Calculated properties

C$_{4}$H$_{2}$N$_{4}$S$_{4}$ (C2/c) | r²SCAN+rVV10 | conduction-band density-of-states effective mass: 7.9 m0 | effective density of states for electrons at T = 300 K: 5.5e+20 cm^-3 | energy of the next conduction band above the lowest one: 0.03 eV | effective hole mass: 8.8 m0 | m$_{h}$* (DOS): 12 m0 | valence band effective density of states N$_{v}$ at 300 K: 1e+21 cm^-3
Ba$_{3}$CaLa$_{2}$Cu$_{6}$O$_{13}$ (Cm) | DFT (r2SCAN) | conduction-band density-of-states effective mass: 1.3 m0 | effective density of states for electrons at T = 300 K: 3.7e+19 cm^-3 | ΔE to next CB (same spin): 0.08 eV | effective hole mass: 0.55 m0 | m$_{h}$* (DOS): 1.6 m0 | valence band effective density of states N$_{v}$ at 300 K: 5.3e+19 cm^-3